Mn6CoPt [P4/mmm], neutral Mn vacancy (next to 2 Co, 8 Mn and 2 Pt), 32-atom cell; DFT (PBEsol) (remark: doubtful: the cells may be in different spin or electronic states, so their differences needn't come from the stated change); average outward displacement of the defect's nearest neighbors: -0.032 Å; largest host-atom relaxation distance: 0.099 Å
tetragonal LaZrGe [No. 139], neutral Ge-site vacancy, 30-atom host supercell, chemical potentials taken from the elemental phases; r2SCAN meta-GGA; defect formation enthalpy ΔHf: 3.52 eV
Y6Al2O [Fm-3m], (111) surface, 16.4 Å film; r2SCAN meta-GGA; WF: 3.58 eV
tetragonal Pd8Cu [No. 139]; DFT (PBEsol); calculated energy gap: 0.00 eV
CuIrRu8Ni6 [C2/m]; r²SCAN+rVV10; calculated energy gap: 0.00 eV
monoclinic CaMn2Bi2 [No. 11]; PBEsol+DMFT (remark: not the ground state); maximum long-time d-shell magnetic moment in the paramagnetic phase: 3.522 μ_B; largest instantaneous d-shell magnetic moment: 3.668 μ_B
monoclinic Rb2BaSn2Se4 [No. 12], substitutional P on the Se site (6-fold site), substitution level 1/12; HSE06 hybrid DFT; calculated largest energy gap near the Fermi level: 0.844 eV; calculated energy of the lowest unoccupied state relative to the highest occupied state: 0.000 eV
orthorhombic Pt3ZnPb2 [No. 63]; r2SCAN meta-GGA; atomic volume: 20.1 A^3/atom
Ga2AlAs3 [C2], (100) surface, 18.0 Å film; HSE03; CBM depth below vacuum: 3.99 eV
tetragonal Ni6SnTe2 [No. 107], (100)-oriented surface, thickness t = 3.7 Å; r²SCAN+SOC; density of states within about 0.2 eV of the Fermi energy: 1.121 states/eV per atom
14H-plumbous iodide [No. 156], two-dimensional crystal, N = 4 layers; HSE06 hybrid DFT; CBM depth below vacuum: 3.69 eV
tetragonal Sc2ZnAl2 [No. 127], (100)-oriented surface, thickness t = 6.5 Å; HSE06 hybrid DFT; WF: 3.46 eV